| Compound | Symmetry | Functional | Calculated band gap [eV] |
|---|---|---|---|
| Ni$_{6}$Rh$_{3}$V$_{2}$Ta | C2/m | r2SCAN meta-GGA | 0.00 |